According to r2SCAN+rVV10, the ligand transfer F* + HCl → Cl* + HF, which hands Cl to a top Zn atom (originally bonded to 4 F and 1 O) on fluorinated wurtzite ZnO(10-10), with 11.9 F per nm² (1.34 nm² cell) (remark: the surface is metastable, as it has a lower form) has a length of the newly formed Cl-Zn bond in the product of 2.29 Å.